{"formula": "Cd4Mg2Zn2Se3Te5", "sg": "Pm", "xc": "PW91", "remark": "doubtful: it includes the strain energy of another functional's geometry", "ΔE_mix vs. Pm Cd4Zn4Se3Te5 and Pm Cd4Mg4Se3Te5 [meV/atom]": 14.49}